Simulation summary

[r2SCAN+U shifted to the HSE06 gap] MnAsO4 (Cmmm): refractive index at 589 nm (along a) = 2.18, refractive index at 589 nm (along b) = 1.99, refractive index at 589 nm (along c) = 2.28
[r2SCAN shifted to the HSE06 gap] dicesium tetramolybdate (P-1): refractive index at 589 nm (at 12° from a) = 2.01, refractive index at 589 nm (nearly perpendicular to the ac plane) = 2.05, refractive index at 589 nm (at 25° from c) = 2.05
[r2SCAN shifted to the HSE06 gap] K3VMo3O13·2H2O (C2/m): refractive index at 589 nm (along b) = 1.97, refractive index at 589 nm (nearly perpendicular to the bc plane) = 1.99, refractive index at 589 nm (at 4° from c) = 2.00
[r2SCAN+U+rVV10 shifted to the HSE06 gap] FeMgTlCl5 (C2/c): refractive index at 589 nm (at 32° from c) = 1.83, refractive index at 589 nm (along b) = 1.87, refractive index at 589 nm (at 52° from a) = 1.87
[r2SCAN+rVV10 shifted to the HSE06 gap] FrFe2Se3 (Cmcm): refractive index at 589 nm (along a) = 3.10, refractive index at 589 nm (along b) = 2.60, refractive index at 589 nm (along c) = 3.22
[r2SCAN shifted to the HSE06 gap] Cu2Zn3As4O16 (P1): refractive index at 589 nm (at 20° from b) = 1.92, refractive index at 589 nm (nearly perpendicular to the bc plane) = 2.44, refractive index at 589 nm (at 30° from c) = 3.17
[r2SCAN+U+rVV10 shifted to the HSE06 gap] MnCa2Br6 (C2/m): refractive index at 589 nm (at 29° from a) = 1.84, refractive index at 589 nm (at 41° from c) = 1.87, refractive index at 589 nm (along b) = 1.88
[r2SCAN shifted to the HSE06 gap] CdPbO3 (Pnma): refractive index at 589 nm (along a) = 2.65, refractive index at 589 nm (along b) = 2.51, refractive index at 589 nm (along c) = 2.64
[r2SCAN+rVV10 shifted to the HSE06 gap] BaRbAsS4 (P2_1/m): refractive index at 589 nm (at 47° from c) = 2.13, refractive index at 589 nm (at 28° from a) = 2.18, refractive index at 589 nm (along b) = 2.19
[r2SCAN shifted to the HSE06 gap] NiCa2H4 (C2/c): refractive index at 589 nm (at 53° from a) = 2.54, refractive index at 589 nm (along b) = 2.72, refractive index at 589 nm (at 32° from c) = 2.76
[r2SCAN shifted to the HSE06 gap] ZnCaAsF (P4/nmm): refractive index at 589 nm (across c) = 3.11, refractive index at 589 nm (along c) = 2.78
[r2SCAN shifted to the HSE06 gap] ZrSc3Li3S8 (R-3m): refractive index at 589 nm (across c) = 2.86, refractive index at 589 nm (along c) = 2.55
[r2SCAN+rVV10 shifted to the HSE06 gap] Au2Rb4BrCl (P2/m): refractive index at 589 nm (perpendicular to the ab plane) = 1.93, refractive index at 589 nm (along b) = 1.99, refractive index at 589 nm (along a) = 1.99
[r2SCAN shifted to the HSE06 gap] Sc2CuAgO4 (P-6m2): refractive index at 589 nm (across c) = 2.36, refractive index at 589 nm (along c) = 2.21
[r2SCAN+rVV10 shifted to the HSE06 gap] ScZnCsS3 (Cmcm): refractive index at 589 nm (along a) = 2.41, refractive index at 589 nm (along b) = 2.25, refractive index at 589 nm (along c) = 2.41
[r2SCAN shifted to the HSE06 gap] CuK3O2 (P4_12_12): refractive index at 589 nm (across c) = 1.81, refractive index at 589 nm (along c) = 1.78
[r2SCAN shifted to the HSE06 gap] PaTbGe2O8 (I-4m2): refractive index at 589 nm (across c) = 1.94, refractive index at 589 nm (along c) = 2.02
[r2SCAN+rVV10 shifted to the HSE06 gap] RhCs2Cl4F2 (C2/m): refractive index at 589 nm (perpendicular to the bc plane) = 1.53, refractive index at 589 nm (along c) = 1.83, refractive index at 589 nm (along b) = 1.91
[r2SCAN+rVV10 shifted to the HSE06 gap] C10H10CuN4O6 (P21/c): refractive index at 589 nm (at 50° from a) = 1.53, refractive index at 589 nm (along b) = 1.90, refractive index at 589 nm (at 37° from c) = 1.90
[r2SCAN shifted to the HSE06 gap + SOC] PbLiP3O9 (P-1): refractive index at 589 nm (at 54° from c) = 1.72, refractive index at 589 nm (at 37° from a) = 1.74, refractive index at 589 nm (at 46° from b) = 1.76
[r2SCAN+rVV10 shifted to the HSE06 gap] ErLiRbCl5 (C2/c): refractive index at 589 nm (at 6° from c) = 1.65, refractive index at 589 nm (nearly perpendicular to the bc plane) = 1.67, refractive index at 589 nm (along b) = 1.67
[r2SCAN shifted to the HSE06 gap] HgCuAgGeS4 (I-4): refractive index at 589 nm (across c) = 3.06, refractive index at 589 nm (along c) = 3.07
[r2SCAN shifted to the HSE06 gap] TiCdNa2F8 (Cmmm): refractive index at 589 nm (along a) = 1.52, refractive index at 589 nm (along b) = 1.47, refractive index at 589 nm (along c) = 1.52
[r2SCAN+rVV10 shifted to the HSE06 gap] C12H10Cu2N4O8 (P2_1/c): refractive index at 589 nm (along b) = 1.76, refractive index at 589 nm (at 18° from c) = 1.82, refractive index at 589 nm (at 43° from a) = 1.96
[r2SCAN+rVV10 shifted to the HSE06 gap] Cs6H3IBr2 (C2/m): refractive index at 589 nm (along b) = 1.70, refractive index at 589 nm (at 47° from a) = 1.71, refractive index at 589 nm (at 33° from c) = 1.72
[r2SCAN+rVV10 shifted to the HSE06 gap] PaAcSr2As4 (P2/m): refractive index at 589 nm (at 34° from c) = 3.31, refractive index at 589 nm (at 15° from a) = 3.35, refractive index at 589 nm (along b) = 3.60
[r2SCAN shifted to the HSE06 gap] barium imide (Cmcm): refractive index at 589 nm (along a) = 2.15, refractive index at 589 nm (along b) = 2.15, refractive index at 589 nm (along c) = 2.10
[r2SCAN shifted to the HSE06 gap] Ag2SrGeS4 (I222): refractive index at 589 nm (along a) = 2.68, refractive index at 589 nm (along b) = 2.64, refractive index at 589 nm (along c) = 2.45
[r2SCAN shifted to the HSE06 gap] HfCdTeO6 (P-31c): refractive index at 589 nm (across c) = 2.01, refractive index at 589 nm (along c) = 1.90
[r2SCAN+rVV10 shifted to the HSE06 gap] Na3Sr3Bi2P (P-62m): refractive index at 589 nm (across c) = 4.05, refractive index at 589 nm (along c) = 3.19
[r2SCAN shifted to the HSE06 gap] YGaIrO6 (P-31c): refractive index at 589 nm (across c) = 3.82, refractive index at 589 nm (along c) = 3.06
[r2SCAN+U+rVV10 shifted to the HSE06 gap] C3H7MnNO6 (Pna2_1): refractive index at 589 nm (along a) = 1.60, refractive index at 589 nm (along b) = 1.61, refractive index at 589 nm (along c) = 1.61